First-principles data

| Compound | System | Method | Remark | Eth (thermochemical, 0 K) [eV] |
|---|---|---|---|---|
| electron-induced heterolytic cleavage TeO(OH)₂ → Te(OH)₂⁺ + O⁻ in the gas phase | - | CCSD(T)//ωB97X-D3(BJ) | not checked against measurements | 11.21 |
| gas-phase dissociative electron attachment e⁻ + IrMe(CO)4 → IrMe(CO)3⁻ + CO | - | B2GP-PLYP-D3(BJ)//ωB97X-D3(BJ) | not checked against measurements | -0.25 |
| O-loss channel forming TeF₂⁻ in DEA to gaseous TeOF₂ | - | PBE0-D3(BJ)//ωB97X-D3(BJ) | not checked against measurements | 1.95 |
| gas-phase dissociative electron attachment e⁻ + SH(NEt2) → S(NEt2) + H⁻ | - | B2GP-PLYP-D3(BJ)//ωB97X-D3(BJ) | not checked against measurements | 2.26 |
| F-atom loss on electron ionization of gaseous WO₂F (products: WO₂⁺ + F + 2 e⁻) | - | ωB97M-V//ωB97X-D3(BJ) | not checked against measurements | 15.07 |
| electron-induced heterolytic cleavage SeOBr → SeBr⁺ + O⁻ in the gas phase | - | PBE0-D3(BJ)//ωB97X-D3(BJ) | not checked against measurements | 11.54 |
| the gas-phase dissociative electron attachment e⁻ + SnClI → SnI + Cl⁻ | - | CCSD(T)//ωB97X-D3(BJ) | not checked against measurements | 0.26 |
| gas-phase dissociative electron attachment e⁻ + InMeF2 → InF2⁻ + CH3 | - | CCSD(T)//ωB97X-D3(BJ) | not checked against measurements | -0.47 |
| gas-phase dissociative electron attachment e⁻ + SiH3(dmp) → SiH3 + dmp⁻ | dmp: 3-dimethylaminopropyl | PBE0-D3(BJ)//ωB97X-D3(BJ) | not checked against measurements | 3.63 |
| gas-phase ion-pair formation e⁻ + AlCl3(NCMe) → AlCl2(NCMe)⁺ + Cl⁻ + e⁻ | NCMe: acetonitrile | B2GP-PLYP-D3(BJ)//ωB97X-D3(BJ) | not checked against measurements | 7.44 |
| gas-phase dissociative electron attachment e⁻ + NiCl2(NHMe2) → NiCl(NHMe2) + Cl⁻ | - | PBE0-D3(BJ)//ωB97X-D3(BJ) | not checked against measurements | -0.03 |
| gas-phase dissociative electron attachment e⁻ + NtBu → (CH3)2CN⁻ + CH3 | parent molecule: tert-butylnitrene | B2GP-PLYP-D3(BJ)//ωB97X-D3(BJ) | not checked against measurements | 0.22 |
| gas-phase dissociative ionization e⁻ + SnF4(py) → SnF3(py)⁺ + F + 2 e⁻ | py: pyridine | ωB97M-V//ωB97X-D3(BJ) | not checked against measurements | 11.81 |
| dissociative electron attachment to gas-phase BH₃(OH₂) giving BH₂(OH₂)⁻ (a weakly bound complex of fragments) + H | - | ωB97M-V//ωB97X-D3(BJ) | not checked against measurements | 0.86 |
| gas-phase ion-pair formation e⁻ + Mo(O)EtCl → Mo(O)Et⁺ (rearranged) + Cl⁻ + e⁻ | - | B2GP-PLYP-D3(BJ)//ωB97X-D3(BJ) | not checked against measurements; a ground state's spin is unsure | 8.32 |
| gas-phase DEA pathway from MnO(OH) to the fragment anion OH⁻ and its neutral counterpart MnO | - | PBE0-D3(BJ)//ωB97X-D3(BJ) | not checked against measurements | 1.98 |
| gas-phase dissociative ionization e⁻ + InMe2(NSi2H6) → InMe(NSi2H6) + CH3⁺ + 2 e⁻ | - | B2GP-PLYP-D3(BJ)//ωB97X-D3(BJ) | not checked against measurements | 12.41 |
| gas-phase ion-pair formation e⁻ + InCpCl2 → InCl2⁻ + Cp⁺ + e⁻ | - | PBE0-D3(BJ)//ωB97X-D3(BJ) | not checked against measurements | 7.16 |
| the gas-phase ion-pair formation e⁻ + GeCl4(py) → GeCl3(py)⁺ + Cl⁻ + e⁻ | py: pyridine | B2GP-PLYP-D3(BJ)//ωB97X-D3(BJ) | not checked against measurements | 5.51 |
| the gas-phase ion-pair formation e⁻ + SnClBr2 → SnBr2⁺ + Cl⁻ + e⁻ | - | CCSD(T)//ωB97X-D3(BJ) | not checked against measurements | 7.88 |
| the gas-phase ion-pair formation e⁻ + ZrH3 → ZrH2⁺ + H⁻ + e⁻ | - | B2GP-PLYP-D3(BJ)//ωB97X-D3(BJ) | not checked against measurements | 9.50 |
| gas-phase dissociative electron attachment e⁻ + HfCpCl3 → HfCpCl2 + Cl⁻ | - | ωB97M-V//ωB97X-D3(BJ) | not checked against measurements | 1.47 |
| gas-phase DEA pathway from C₂F₅CN to the fragment anion CN⁻ and its neutral counterpart C₂F₅ | parent molecule: pentafluoropropionitrile | PBE0-D3(BJ)//ωB97X-D3(BJ) | not checked against measurements | 0.85 |
| gas-phase dissociative ionization e⁻ + InF3(NHMe2) → InF2(NHMe2) + F⁺ + 2 e⁻ | - | ωB97M-V//ωB97X-D3(BJ) | not checked against measurements | 22.27 |
| gas-phase dissociative electron attachment e⁻ + SiEt2Cl2 → SiEtCl2 + C2H5⁻ | - | r2SCAN-D4//ωB97X-D3(BJ) | not checked against measurements | 3.89 |
| gas-phase DEA process e⁻ + Si(SiH₃) → Si + SiH₃⁻ | - | r2SCAN-D4//ωB97X-D3(BJ) | not checked against measurements | 1.14 |
| gas-phase dissociative ionization e⁻ + Sn(CH2Ph)Cl3 → Sn(CH2Ph)Cl2 + Cl⁺ + 2 e⁻ | - | PBE0-D3(BJ)//ωB97X-D3(BJ) | not checked against measurements | 16.54 |
| gas-phase dissociative electron attachment e⁻ + GeMe3(NHtBu) → GeMe2(NHtBu) + CH3⁻ | - | B2GP-PLYP-D3(BJ)//ωB97X-D3(BJ) | not checked against measurements | 3.30 |
| gas-phase dissociative ionization e⁻ + SnHMe2 → SnHMe⁺ (rearranged) + CH3 + 2 e⁻ | - | PBE0-D3(BJ)//ωB97X-D3(BJ) | not checked against measurements | 8.90 |
| gas-phase ion-pair formation e⁻ + AlMe(NCO) → AlMe⁺ + NCO⁻ + e⁻ | - | ωB97M-V//ωB97X-D3(BJ) | not checked against measurements | 7.87 |
| gas-phase dissociative ionization e⁻ + SnH3(OiPr) → SnH2(OiPr) + H⁺ + 2 e⁻ | - | r2SCAN-D4//ωB97X-D3(BJ) | not checked against measurements | 16.57 |
| dissociative electron ionisation of isolated CF₃CH₂OH to OCH₂CF₃⁺ + H + 2e⁻ (cation rearranged) | parent molecule: 2,2,2-trifluoroethanol | CCSD(T)//ωB97X-D3(BJ) | - | 12.34 |